## Ag(100)|MgO|NiO at −0.8% strain
r²SCAN results
work function: 3.82 eV
ordering energy: 111 meV
film's stress: 2.40 N/m
work of separation: 0.592 J/m²